Crystal	Symmetry	Method	Net moment [μB per atom]
Hf5Ni8Ir2Pt5	P4/mmm	r2SCAN meta-GGA	0.00